| Formula | Space group | Method | Hole mass (harmonic mean over directions) [m_e] |
|---|---|---|---|
| monoclinic ordered Mg0.5Cd0.5Cu2SiSe4 | Pm | DFT (PBEsol) | 0.285 |